HfGe (Fm-3m, #225), (001) face, 21.5 Å thick layer / WC / electron work function 4.40 eV
W5Mo (C2/m, #12), (100) face, 18.9 Å thick layer / optB88-vdW / electron work function 4.44 eV
VRh3Ga2 (P4/mmm), In substituting for Ga, 1 in 8 / HSE06 / substitution energy E_sub 1.12 eV
Ni2CuIn (I-4m2), (100) surface, 3.7 Å film / HSE06 / electron work function 4.38 eV
WIr5Al4 (P4/mmm, #123), (110) face, 6.2 Å thick layer / r2SCAN / surface formation energy 2.52 J m⁻²
ZrTiCuAu3 (Imm2, #44) / r2SCAN / mean nearest-neighbour (NN) distance of titanium for a coordination number of 10 2.834 Å
TaNi3 (P63/mmc, #194), niobium substituting for tantalum (Nb_Ta), 1/6 substitution / r2SCAN / lattice parameter a 5.090 Å / lattice parameter c 4.274 Å / average distance from the impurity site to the 12 nearest atoms 2.582 Å / relative change in volume per atom 0.072 %
Cd2Si2P3As (C2, #5) / DSH / theoretical band gap 1.90 eV